Simulation summary

DFT-LDA gives V(Al)^0 in Mg6GaAl (P4/mmm) (64-atom cell) a D(E) averaged from about 0.4 eV below to about 0.4 eV above EF of 0.382 states/eV per atom.
r2SCAN meta-GGA predicts that Fe substituting for Ti in Ti3NbN4 (Pm-3m) (1 in 12) has a D(E) averaged from about 0.4 eV below to about 0.4 eV above EF of 0.440 states/eV per atom, a degree of spin polarisation around EF of -6.32 % and a maximum local spin moment of 3.361 μ_B.
DFT (PBEsol) predicts that Co(Pd) in Pt6PdAl (P4/mmm) (1 in 4) has a D(E) averaged from about 0.4 eV below to about 0.4 eV above EF of 0.957 states/eV per atom, a degree of spin polarisation around EF of -8.55 %, a total spin moment per cell of 2.845 μ_B and a maximum local spin moment of 2.050 μ_B.
r2SCAN meta-GGA predicts that N(i)^0 in Ni4CuIn (F-43m) (24-atom cell) (remark: not the ground state; doubtful) has a D(E) averaged from about 0.4 eV below to about 0.4 eV above EF of 0.910 states/eV per atom.
HSE06 hybrid DFT gives Y(Pd)^0 (next to 4 Ca and 8 Pd) in CaYPd6 (P4/mmm) (32-atom cell) a D(E) averaged from about 0.4 eV below to about 0.4 eV above EF of 0.255 states/eV per atom.
r²SCAN+SOC gives Pt(Ir) (site 1 of 3) in Sr2MgIr4Sb3 (C222) (1 in 12) a D(E) averaged from about 0.4 eV below to about 0.4 eV above EF of 0.510 states/eV per atom.
HSE06 hybrid DFT predicts that V(Ge)^0 in Ti4GeSi (P4/mcc) (24-atom cell) has a D(E) averaged from about 0.4 eV below to about 0.4 eV above EF of 0.466 states/eV per atom.
MGGAC predicts that V(Se)^0 (site 2 of 4) in Pt5SSe4Te5 (P3m1) (45-atom cell) has a D(E) averaged from about 0.4 eV below to about 0.4 eV above EF of 0.278 states/eV per atom.
vdW-DF3-opt1 predicts that double perovskite Ba2YMoO6 has a D(E) averaged from about 0.4 eV below to about 0.4 eV above EF of 0.371 states/eV per atom.
TM gives Ba2MoO4 (I4/mmm) a D(E) averaged from about 0.4 eV below to about 0.4 eV above EF of 0.409 states/eV per atom.
DFT (PBEsol) gives Cr(Ti) in AlB2-type titanium diboride (P6/mmm) (12.5% Cr) a D(E) averaged from about 0.4 eV below to about 0.4 eV above EF of 0.249 states/eV per atom, a degree of spin polarisation around EF of 3.31 %, a total spin moment per cell of 0.252 μ_B and a maximum local spin moment of 0.273 μ_B.
HSEsol predicts that Pt(Pd)^0 in Y3PtPd2Sn3 (P31m) (27-atom cell) has a D(E) averaged from about 0.4 eV below to about 0.4 eV above EF of 0.290 states/eV per atom.
DFT (PBEsol) gives Co(V) in Zr3VN4 (R-3m) (1 in 4) (remark: doubtful) a D(E) averaged from about 0.4 eV below to about 0.4 eV above EF of 0.445 states/eV per atom, a total spin moment per cell of 4.845 μ_B and a maximum local spin moment of 2.075 μ_B.
HISS gives V(Mg)^0 (12-fold site) in SrMg8Zn4 (C2/m) (26-atom cell) a D(E) averaged from about 0.4 eV below to about 0.4 eV above EF of 0.335 states/eV per atom.
MS0 gives Ag3ZnIn3 (P63/mmc) a D(E) averaged from about 0.4 eV below to about 0.4 eV above EF of 0.310 states/eV per atom.
DFT (PBEsol) gives Te(Se) in Sc4Sb3Se (Pmm2) (1 in 4) a D(E) averaged from about 0.4 eV below to about 0.4 eV above EF of 0.401 states/eV per atom.
DFT (PBEsol) gives V(Cr)^0 in CrNi7 (P4/mmm) (32-atom cell) (remark: doubtful) a D(E) averaged from about 0.4 eV below to about 0.4 eV above EF of 1.564 states/eV per atom.
vdW-DF-C09 gives Pb(Pt) in alpha-diplatinum silicide (1 in 16) a D(E) averaged from about 0.4 eV below to about 0.4 eV above EF of 0.367 states/eV per atom.
DFT-LDA gives a neutral Fe-on-Co antisite in TiFeCoGa (F-43m) (32-atom cell) a D(E) averaged from about 0.4 eV below to about 0.4 eV above EF of 0.661 states/eV per atom.
r²SCAN+SOC gives As(Bi) in Au4InBiSb2 (I4/mmm) (1 in 4) a D(E) averaged from about 0.4 eV below to about 0.4 eV above EF of 0.456 states/eV per atom.
HSE06 hybrid DFT gives V(P)^0 in CaAg4P2 (Cmmm) (35-atom cell) a D(E) averaged from about 0.4 eV below to about 0.4 eV above EF of 0.175 states/eV per atom.
r2SCAN meta-GGA gives Ta substituting for Hf in HfZr2Cu (P4/mmm) (1 in 8) a D(E) averaged from about 0.4 eV below to about 0.4 eV above EF of 0.853 states/eV per atom.
DFT (PBEsol) gives P(Bi) in indium bismuthide (P4/nmm) (1 in 16) a D(E) averaged from about 0.4 eV below to about 0.4 eV above EF of 0.354 states/eV per atom.
optB88-vdW predicts that V9ZnSi17 (C2) has a D(E) averaged from about 0.4 eV below to about 0.4 eV above EF of 0.464 states/eV per atom.